Computed values

r2SCAN+SOC gives Hf substituting for Sb in Cu3SbSe4 (I-42m) (1 in 4) (remark: doubtful: it includes the strain energy of another functional's geometry) a ΔE_sub of -3.02 eV.
SCAN+rVV10 predicts that rhodium at the titanium position in gamma TiAl (25% Rh-doped) has a density of states within about 0.4 eV of the Fermi energy of 0.722 states/eV per atom.
DFT (PBEsol) predicts that a neutral carbon vacancy defect in monoclinic Hf3ZrC2N2 (C2/m, #12) (cell size N_atoms = 32) has a density of states within about 0.4 eV of the Fermi energy of 0.245 states/eV per atom.
WC predicts that a neutral Sb vacancy (next to 5 La and 1 Y) in La3YSb4 (Cmmm) (32-atom cell, from the pure elements) (remark: doubtful: it includes the strain energy of another functional's geometry) has a formation energy of 3.33 eV.